Pd2Pt3Sb2 [C2/m]
functional: r²SCAN
per-atom electron population of the occupied Sb(5p) states: 3.1
EF-referenced center of mass of the occupied Sb 5p partial DOS: -4.80 eV

Cu₂IrO₆ [Pnnm]
functional: r²SCAN
per-atom electron population of the occupied Cu(3d) states: 9.0
EF-referenced center of mass of the occupied Cu 3d partial DOS: -3.13 eV
per-atom electron population of the occupied Ir(5d) states: 6.1
EF-referenced center of mass of the occupied Ir 5d partial DOS: -4.94 eV
per-atom electron population of the occupied O(2p) states: 4.8
EF-referenced center of mass of the occupied O 2p partial DOS: -3.74 eV